HSE06 hybrid DFT predicts that alpha-zirconium nitride iodide has a theoretical least direct gap of 2.16 eV and a theoretical band gap with spin-orbit coupling of 2.00 eV.